Relaxed structures from a DFT study of the reaction RuF5* → RuF4* + F* on Al-terminated RuAl(100) precovered with 11.2 F per nm²

They can include metastable forms and reference structures, such as a clean host or a free molecule. Learned potentials proposed many of the starting structures, and made any amorphous part.

A slab (Al48F12Ru36), relaxed in rev-vdW-DF2 with the first 48 atoms held:
96
Lattice="10.7907 0 0 -4.1503 9.9606 0 0 0 25" pbc="T T F"
Al 0 0 6
Al 4.15 0.83 6
Al 8.3 1.66 6
Al 1.66 2.49 6
Al 5.81 3.32 6
Al -0.83 4.15 6
Al 3.32 4.98 6
Al 7.471 5.81 6
Al 0.83 6.64 6
Al 4.98 7.471 6
Al -1.66 8.3 6
Al 2.49 9.131 6
Ru 2.075 0.415 7.496
Ru 6.225 1.245 7.496
Ru -0.415 2.075 7.496
Ru 3.735 2.905 7.496
Ru 7.886 3.735 7.496
Ru 1.245 4.565 7.496
Ru 5.395 5.395 7.496
Ru -1.245 6.225 7.496
Ru 2.905 7.056 7.496
Ru 7.055 7.886 7.496
Ru 0.415 8.716 7.496
Ru 4.565 9.546 7.496
Al 0 0 8.993
Al 4.15 0.83 8.993
Al 8.3 1.66 8.993
Al 1.66 2.49 8.993
Al 5.81 3.32 8.993
Al -0.83 4.15 8.993
Al 3.32 4.98 8.993
Al 7.471 5.81 8.993
Al 0.83 6.64 8.993
Al 4.98 7.471 8.993
Al -1.66 8.3 8.993
Al 2.49 9.131 8.993
Ru 2.075 0.415 10.489
Ru 6.225 1.245 10.489
Ru -0.415 2.075 10.489
Ru 3.735 2.905 10.489
Ru 7.886 3.735 10.489
Ru 1.245 4.565 10.489
Ru 5.395 5.395 10.489
Ru -1.245 6.225 10.489
Ru 2.905 7.056 10.489
Ru 7.055 7.886 10.489
Ru 0.415 8.716 10.489
Ru 4.565 9.546 10.489
Al 8.3 1.662 11.894
Al -0.781 4.172 11.923
Al 2.474 9.092 11.94
Al 10.748 0.002 12.002
Al 4.173 0.844 11.983
Al 1.648 2.524 12.018
Al 5.867 3.314 11.991
Al 3.32 5.004 11.978
Al 7.477 5.782 11.988
Al 0.809 6.648 11.987
Al 4.94 7.478 11.982
Al -1.663 8.259 11.992
Ru 2.064 0.41 13.427
Ru 6.331 1.148 13.474
Ru -0.515 2.119 13.495
Ru 3.791 2.908 13.474
Ru 8.112 3.662 13.532
Ru 1.214 4.624 13.53
Ru 5.435 5.367 13.523
Ru -1.242 6.153 13.534
Ru 7.042 7.874 13.455
Ru 0.39 8.728 13.479
Ru 4.444 9.656 13.545
Ru 2.804 7.105 13.551
Al 3.335 4.99 14.744
Al 4.951 7.494 14.709
Al 5.925 3.263 14.816
Al 7.466 5.793 14.949
Al 4.083 0.889 14.985
Al 1.773 2.44 14.973
Al -1.811 8.351 15.017
Al 6.646 9.943 14.994
Al 0.563 6.81 15.335
Al 2.252 9.184 15.342
Al -0.527 4.075 15.411
Al 8.271 1.684 15.672
F 2.939 1.662 16.238
F -3.004 9.167 16.243
F 5.031 0.139 16.313
F 9.842 0.805 16.319
F 6.652 2.609 16.336
F 0.786 3.049 16.342
F -0.748 7.804 16.344
F 1.84 7.688 16.393
F 7.5 0.171 16.483
F 9.06 3.192 16.475
F 0.075 5.448 16.485
F 7.452 5.846 16.634
